Computed values

Nb2MoPd [P4/mmm, No. 123] was studied in r2SCAN, where its average imaginary part of the interband relative permittivity (800–2500 nm) equals 41.

TiMo2Ga2 [P4/mbm, No. 127] was studied in r2SCAN, where its average imaginary part of the interband relative permittivity (800–2500 nm) equals 29.

Within r2SCAN, Sr2Ni3P3 [Immm, No. 71] is found to have an average imaginary part of the interband relative permittivity (800–2500 nm) of 22.

Hf2AlGe [P2_1/m, No. 11] was studied in r2SCAN, where its average imaginary part of the interband relative permittivity (800–2500 nm) equals 20.

Within r2SCAN, TaGeAs [P4/nmm, No. 129] is found to have an average imaginary part of the interband relative permittivity (800–2500 nm) of 13.

Within r2SCAN, CaNiAl4 [Pmma, No. 51] is found to have an average imaginary part of the interband relative permittivity (800–2500 nm) of 23.

Within r2SCAN+rVV10, Ca2IrB [R3m, No. 160] is found to have an average imaginary part of the interband relative permittivity (800–2500 nm) of 17.

Fe2GeSi [P4/mmm, No. 123] was studied in r2SCAN, where its average imaginary part of the interband relative permittivity (800–2500 nm) equals 19.

Within r2SCAN, ZrRhGe2 [Pbam, No. 55] is found to have an average imaginary part of the interband relative permittivity (800–2500 nm) of 34.

Hf4ZnIn2 [Cmmm] was studied in r2SCAN, where its average imaginary part of the interband relative permittivity (800–2500 nm) equals 32.

Within r2SCAN, HfTi3Bi2As2 [P3m1, No. 156] is found to have an average imaginary part of the interband relative permittivity (800–2500 nm) of 34.

Sc10RuAl3 [P6_3/mmc, No. 194] was studied in r2SCAN, where its average imaginary part of the interband relative permittivity (800–2500 nm) equals 39.